With r2SCAN+rVV10, we obtain for a free-standing (010) slab of monoclinic (P21/c) Hf0.5Zr0.5O2 with 6 cation layers (strained +1.5% along both in-plane axes, Hf and Zr on alternating atomic planes, nothing adsorbed) (remark: not checked against measurements) an absolute in-plane polar displacement of the cations with respect to the anions at mid-film of 0.078 angstrom and a mid-film cation–anion polar displacement (out-of-plane magnitude) of 0.006 angstrom.